DFT results

| Crystal | Functional | Remark | Result |
|---|---|---|---|
| amorphous Hf70Al15Mg15 oxide | r2SCAN+rVV10 | a learned potential made the glass | density 8.082 g/cm³; Young's modulus 155 GPa; mean coordination of the cations 5.98; mean bond length 2.065 Å; formation energy -3.57 eV/atom |
| glassy Al$_{0.37}$La$_{0.37}$Hf$_{0.26}$O$_{1.268}$N$_{0.241}$ | r2SCAN+rVV10 | a learned potential made the glass | density 6.187 g/cm³; Young's modulus 108 GPa; mean coordination of the cations 5.54; mean bond length 2.199 Å; formation energy -3.21 eV/atom |
| glassy As$_{39}$Se$_{61}$ | r2SCAN+rVV10 | a learned potential made the glass | density 4.407 g/cm³; Young's modulus 15.0 GPa; mean coordination 2.40; mean bond length 2.425 Å; formation energy -0.0287 eV/atom |
| glassy Mg$_{0.5}$Si$_{0.5}$O$_{1.072}$N$_{0.285}$ | a learned potential | - | density 2.766 g/cm³; number density 82.96 atoms/nm³; mean coordination of the cations 4.397 |
| glassy Si$_{21}$As$_{22}$Te$_{57}$ | r2SCAN+rVV10 | a learned potential made the glass | density 4.680 g/cm³; Young's modulus 18.1 GPa; mean coordination 2.69; mean bond length 2.564 Å; formation energy 0.0469 eV/atom |
| amorphous Fe76Co14Hf10 | r²SCAN | a learned potential made the glass | density 8.911 g/cm³; mean coordination 12.7; mean bond length 2.637 Å; formation energy 0.0421 eV/atom |
| amorphous Ge31Se37Te32 | r2SCAN+rVV10 | a learned potential made the glass | density 4.818 g/cm³; Young's modulus 20.0 GPa; mean coordination 2.63; mean bond length 2.513 Å; formation energy -0.0792 eV/atom |
| glassy Si$_{35}$Te$_{48}$Se$_{17}$ | r2SCAN+rVV10 | a learned potential made the glass | density 4.028 g/cm³; Young's modulus 15.0 GPa; mean coordination 2.72; mean bond length 2.470 Å; formation energy -0.0895 eV/atom |
| glassy Si$_{0.78}$B$_{0.13}$Ca$_{0.09}$O$_{0.395}$N$_{0.967}$ | r2SCAN+rVV10 | a learned potential made the glass | density 2.791 g/cm³; Young's modulus 168 GPa; mean coordination of the cations 4.09; mean bond length 1.804 Å; formation energy -1.56 eV/atom |
| amorphous Sc38Hf33La29 oxide | r2SCAN+rVV10 | a learned potential made the glass | density 6.555 g/cm³; Young's modulus 117 GPa; mean coordination of the cations 6.31; mean bond length 2.232 Å; formation energy -3.76 eV/atom |
| amorphous Hf81Ba14Al5 oxynitride with 15% N | r2SCAN+rVV10 | a learned potential made the glass | density 8.574 g/cm³; Young's modulus 121 GPa; mean coordination of the cations 6.20; mean bond length 2.225 Å; formation energy -3.33 eV/atom |
| amorphous Co86B14 | r²SCAN | a learned potential made the glass | density 8.555 g/cm³; mean coordination 12.3; mean bond length 2.433 Å; formation energy 0.0678 eV/atom |
| glassy 60ZrO$_{2}$·40TiO$_{2}$ | r2SCAN+rVV10 | a learned potential made the glass | density 4.877 g/cm³; Young's modulus 136 GPa; mean coordination of the cations 6.21; mean bond length 2.069 Å; formation energy -3.51 eV/atom |
| amorphous In49Sn37Si14 oxide | r2SCAN+rVV10 | a learned potential made the glass | density 6.143 g/cm³; Young's modulus 108 GPa; mean coordination of the cations 5.50; mean bond length 2.070 Å; formation energy -1.94 eV/atom |
| amorphous La51Si40Al9 oxide | r2SCAN+rVV10 | a learned potential made the glass | density 4.763 g/cm³; Young's modulus 82.7 GPa; mean coordination of the cations 5.77; mean bond length 2.229 Å; formation energy -3.45 eV/atom |
| amorphous As17Sb7S47Se29 | r2SCAN+rVV10 | a learned potential made the glass | density 3.502 g/cm³; Young's modulus 13.4 GPa; mean bond length 2.324 Å; formation energy -0.00582 eV/atom |